When Ag2CuW (space group P4/mmm) is calculated with EAM (force field), the elastic stiffness constant C44 is 62.24 GPa, the Hill-averaged Poisson ratio is 0.379, the longitudinal sound velocity vl (polycrystalline) is 4.081 km/s, the polycrystalline transverse sound velocity is 1.802 km/s and the Debye temperature ΘD from the average sound velocity is 239.5 K.
We ran PBEsol on Br5Cs2MoO (space group I4mm) (+3% biaxial strain in the (001) plane, other dimensions held) (remark: without LO-TO splitting) and found that its highest-frequency Γ mode without LO–TO splitting is 963 cm-1.
We ran LDA on Ca2LaYZn2 (space group Pm) (remark: doubtful: it includes the strain energy of another functional's geometry) and found that its formation energy referenced to the I4mm phases of CaLaZn and CaYZn is 13.41 meV atom⁻¹.
We ran r2SCAN on ordered Cd0.2Hg0.6Zn0.2Te (space group Imm2) (at 2 GPa) and found that its lattice constant a is 4.514 Å, its lattice constant b is 4.515 Å, its c lattice constant is 31.94 Å, its density ρ is 7.232 g/cc, its mean nearest-neighbour (NN) spacing is 2.749 Å and its avg. NN distance at the Te site (4 neighbors) is 2.766 Å.